DFT results

At the PBEsol level, Zn diffusion along the Σ17 (410)[001] symmetric tilt grain boundary in fcc Cu (remark: the same calculation in r2SCAN missed its lab check) shows a migration energy of the Zn–vacancy pair on Cu sites along [001] of 0.68 eV, a migration energy of the Zn–vacancy pair on Cu sites along [1-40] of 0.91 eV and a migration activation energy E_m of interstitial(cy) Zn parallel to [001] of 0.32 eV.